Simulation summary

1. Al2CaSi2 (P-3m1), start: PBEsol: G0W0 from PBEsol lifetime of electrons at 2 eV by G0W0 from PBEsol 9.7 fs, inelastic mean free path of electrons at 2 eV by G0W0 from PBEsol 6.2 nm, lifetime of holes at 2 eV by G0W0 from PBEsol 6.1 fs, inelastic mean free path of holes at 2 eV by G0W0 from PBEsol 3.2 nm, inelastic mean free path of electrons at 5 eV by G0W0 from PBEsol 1.5 nm
2. AlCu2Sc (Fm-3m), start: PBEsol: G0W0 from PBEsol lifetime of electrons at 2 eV by G0W0 from PBEsol 10.1 fs, inelastic mean free path of electrons at 2 eV by G0W0 from PBEsol 3.14 nm, lifetime of holes at 2 eV by G0W0 from PBEsol 5.9 fs, inelastic mean free path of holes at 2 eV by G0W0 from PBEsol 2.9 nm, inelastic mean free path of electrons at 5 eV by G0W0 from PBEsol 0.8 nm
3. Fe2AlB2 (Cmmm): G0W0 from PBEsol lifetime of electrons at 2 eV by G0W0 from PBEsol 4.9 fs, inelastic mean free path of electrons at 2 eV by G0W0 from PBEsol 1.8 nm, inelastic mean free path of electrons at 5 eV by G0W0 from PBEsol 1.4 nm, lifetime of holes at 2 eV by G0W0 from PBEsol 3.4 fs, inelastic mean free path of holes at 2 eV by G0W0 from PBEsol 0.8 nm, ratio of majority to minority electrons' paths at 2 eV by G0W0 from PBEsol 2.05
4. Sn4MnTi (P6_222): G0W0 from PBEsol lifetime of electrons at 2 eV by G0W0 from PBEsol 4.0 fs, inelastic mean free path of electrons at 2 eV by G0W0 from PBEsol 0.7 nm, inelastic mean free path of electrons at 5 eV by G0W0 from PBEsol 0.4 nm, lifetime of holes at 2 eV by G0W0 from PBEsol 4.0 fs, inelastic mean free path of holes at 2 eV by G0W0 from PBEsol 0.8 nm, ratio of majority to minority electrons' paths at 2 eV by G0W0 from PBEsol 1.86
5. CaYZn4 (Immm), start: PBEsol: G0W0 from PBEsol lifetime of electrons at 2 eV by G0W0 from PBEsol 4.2 fs, inelastic mean free path of electrons at 2 eV by G0W0 from PBEsol 2.0 nm, lifetime of holes at 2 eV by G0W0 from PBEsol 2.6 fs, inelastic mean free path of holes at 2 eV by G0W0 from PBEsol 2.0 nm, inelastic mean free path of electrons at 5 eV by G0W0 from PBEsol 0.8 nm
6. Al2ZnW (I4/mmm), start: PBEsol: G0W0 from PBEsol lifetime of electrons at 2 eV by G0W0 from PBEsol 15.07 fs, inelastic mean free path of electrons at 2 eV by G0W0 from PBEsol 6.9 nm, lifetime of holes at 2 eV by G0W0 from PBEsol 12.0 fs, inelastic mean free path of holes at 2 eV by G0W0 from PBEsol 4.4 nm, inelastic mean free path of electrons at 5 eV by G0W0 from PBEsol 1.8 nm
7. Fe3P (triiron phosphide) (I-4): G0W0 from PBEsol lifetime of electrons at 2 eV by G0W0 from PBEsol 2.6 fs, inelastic mean free path of electrons at 2 eV by G0W0 from PBEsol 0.5 nm, inelastic mean free path of electrons at 5 eV by G0W0 from PBEsol 0.5 nm, lifetime of holes at 2 eV by G0W0 from PBEsol 2.8 fs, inelastic mean free path of holes at 2 eV by G0W0 from PBEsol 0.2 nm, ratio of majority to minority electrons' paths at 2 eV by G0W0 from PBEsol 8.9
8. Co3Mn (Pmmn): G0W0 from PBEsol lifetime of electrons at 2 eV by G0W0 from PBEsol 2.9 fs, inelastic mean free path of electrons at 2 eV by G0W0 from PBEsol 0.7 nm, inelastic mean free path of electrons at 5 eV by G0W0 from PBEsol 1.0 nm, lifetime of holes at 2 eV by G0W0 from PBEsol 2.0 fs, inelastic mean free path of holes at 2 eV by G0W0 from PBEsol 0.3 nm, ratio of majority to minority electrons' paths at 2 eV by G0W0 from PBEsol 27.2